{"formula": "CaY5Bi6", "sg": "C2/m", "xc": "r2SCAN+rVV10", "stiffness coefficient c11 [GPa]": 93.3, "stiffness coefficient c12 [GPa]": 30.2, "stiffness coefficient c13 [GPa]": 43.6, "stiffness coefficient c22 [GPa]": 93.5, "stiffness coefficient c23 [GPa]": 43.4, "stiffness coefficient c33 [GPa]": 80.0}